DFT results

hydrolysis of the B-O bond in BF2-OSi(OH)3 (a borosilicate glass cluster model) by water in aqueous solution, associative route in pure H₂O, 3 explicit waters in addition to the reactants / ωB97M-V/SMD//B3LYP-D4 (remark: this method missed its lab check) / electronic energy of the reactant complex relative to the separated reactants: -42.3 kJ/mol / electronic energy of the first intermediate relative to the separated reactants (adduct): -101.5 kJ/mol / electronic energy of the second transition state relative to the separated reactants (3 H transfers): -64.2 kJ/mol / electronic energy of the second intermediate relative to the separated reactants (adduct): -68.4 kJ/mol / electronic energy of the third transition state relative to the separated reactants (B-O breaks): -50.9 kJ/mol / electronic energy of the product complex relative to the separated reactants: -86.8 kJ/mol
CH2NH(a) → CH2(a) + NH(a), Al3Sc(111), Al/Sc termination / harmonic transition-state theory on rev-vdW-DF2 (remark: this method missed its lab check on barriers) / log10 of the forward rate constant in s⁻¹ (200 °C): 3.3 / log10 of the forward rate constant in s⁻¹ (300 °C): 5.1 / log10 of the forward rate constant in s⁻¹ (400 °C): 6.4 / log10 of the backward rate constant in s⁻¹ (300 °C, per site at unit coverages): -5.1 / log10 of the reaction probability per collision from the gas (300 °C): 0.0
amorphous oxide with a metal composition of In:Ga:Zn = 1:4:1, O atom (neighbours Ga at 1.87 Å (which has 3 O), Ga at 1.89 Å (4 O), In at 2.21 Å (5 O); 2.8 Å from the defect) at an O vacancy (charge +1; the missing O was bonded to 3 Ga; nearest metals Ga at 1.7 Å, Ga at 2.1 Å, Ga at 2.4 Å, Ga at 3.4 Å and In at 3.6 Å) / HSE06 on r²SCAN geometries (remark: not checked against measurements; a learned potential made the glass; this form is never the stable one in HSE06) / isotropic ¹⁷O hyperfine coupling: -41.8 MHz / principal ¹⁷O hyperfine value (smallest in size): -35.2 MHz / principal ¹⁷O hyperfine value (middle in size): -35.4 MHz / principal ¹⁷O hyperfine value (largest in size): -54.9 MHz
amorphous oxide with a metal composition of In:Ga:Zn = 10:1:1, O atom (bonded to 3 In and 1 Ga at 2.00 to 2.30 Å), defect-free, melt-quenched sample 3 / r²SCAN with semicore states (remark: such values missed their lab check; a learned potential made the glass; the sign means little, as η is near 1) / quadrupole coupling C_Q of ¹⁷O: 0.89 MHz
SiHOCH(CH2N(CH3)2)(CH3) adsorbed on a silicon-terminated NiSi2(111) slab / rev-vdW-DF2 / O-Si bond length within the adsorbate: 1.67 Å / Si-H bond length within the adsorbate: 1.49 Å
amorphous In-Ga-Zn oxide (In:Ga:Zn = 1:3:2), O atom (bonded to 2 Ga and 1 Zn; to 1 In, 2 Ga and 1 Zn without the defect; 2.58 Å from the defect) at an O vacancy holding one H (charge -1; as H on metal; the missing O was bonded to 2 In and 1 Ga; nearest metals Ga at 1.8 Å, In at 1.8 Å, In at 2.0 Å, Ga at 3.2 Å and Ga at 3.2 Å) / r2SCAN (remark: not checked against measurements; a learned potential made the glass; it may ionize in a larger cell; metals trap two of the electrons, and in HSE06 such forms are almost never as stable as charge +1; without the cell's charged background, about 0.2 eV higher per unit of positive charge; with the core hole its sign may differ) / initial-state O 1s binding-energy shift (relative to its element's mean in the defect-free film): -0.01 eV / initial-state O 1s binding-energy shift (relative to the same atom without the defect): -0.19 eV
clean W(110), reaction HfCp2Me2 → Hf(C5H5)2Me* + Me* (HfCp2Me2 = bis(cyclopentadienyl)dimethylhafnium) at a full inhibitor layer of (dimethylamino)trimethylsilane (bound by SiMe3(NMe2) → SiC5H14N* + ½ H2; 2.0 per nm²), less one molecule per cell,, 1.48 nm² periodic slab, gas held at 10 Pa / transition-state theory on optB88-vdW//r²SCAN+rVV10 (remark: not checked against measurements; with estimated vibrations) / log10 of the forward rate per site in s⁻¹, ignoring the reverse reaction (250 °C): 4.1
alpha-GaN, Si_Ga, charge +1, C3v symmetry, local vibrational mode: the highest of 5, 2-fold degenerate / PBEsol at r²SCAN's lattice (remark: may lie within the host's longitudinal optical band) / harmonic wavenumber: 759 cm-1
wurtzite ZnO with Mg on 66.7% of the cation sites, (0001) film at +1% biaxial strain, one quasi-random Mg32Zn16O48 cell, uniform polarization reversal through the layered hexagonal structure / r2SCAN / spontaneous polarization (half the charge switched along c): 73.5 μC/cm²
amorphous oxide with a metal composition of In:Ga:Zn = 1:1:2, O atom (bonded to 2 In, 1 Ga and 1 Zn at 1.84 to 2.22 Å), defect-free, melt-quenched sample 1 / r²SCAN with semicore states (remark: such values missed their lab check; a learned potential made the glass) / quadrupole coupling C_Q of ¹⁷O: -3.64 MHz
amorphous indium-zinc oxide (1:1 In:Zn), O atom (bonded to 2 In and 2 Zn; 2.98 Å from the defect) at an O vacancy (charge 0; the missing O was bonded to 2 In and 1 Zn; nearest metals In at 1.7 Å, Zn at 1.7 Å, In at 1.8 Å, Zn at 3.4 Å and Zn at 3.5 Å) / r2SCAN (remark: such values missed their lab check; a learned potential made the glass) / quadrupole coupling C_Q of ¹⁷O: 1.47 MHz / field-gradient asymmetry η: 0.52
amorphous gallium-zinc oxide (1:5 Ga:Zn), O atom (bonded to 4 Zn; 2.73 Å from the defect) at interstitial H (charge -1; as H on metal; nearest metals Zn at 1.6 Å, Zn at 1.7 Å, Zn at 2.2 Å, Zn at 2.8 Å and Zn at 3.2 Å) / HSE06 on r²SCAN geometries (remark: such values missed their lab check; a learned potential made the glass; usually not the lowest form at this charge; includes a lasting rearrangement of the glass) / quadrupole coupling C_Q of ¹⁷O: -2.00 MHz